Simulation summary

fcc Cu(111)/Cu(111) interface with 28.6 × 10¹⁴ O atoms/cm² between the two sides, order bottom → top, close-packed rows parallel, leads in twin relation / r2SCAN meta-GGA (remark: this method missed its lab check; an idealized interface; the parted faces rebuild; a lower structure may exist) / separation energy per unit area at the weakest plane: 1.22 J m-2
hcp-Ti symmetric tilt GB, GB plane (10-15), tilt axis [1-210] / r2SCAN meta-GGA (remark: not checked against measurements; r2SCAN puts another bulk phase lower; the work of separation may be too high; may not be converged) / work of separation: 3.39 J m-2